Simulation summary

NiAl3 (Pm-3m)
functional: EAM (force field)
alloy formation energy referenced to the Fm-3m phases of aluminum and nickel: -260.6 meV per atom

NiAl (C2/m)
functional: MEAM (force field)
alloy formation energy referenced to the Fm-3m phases of aluminum and nickel: -450.1 meV per atom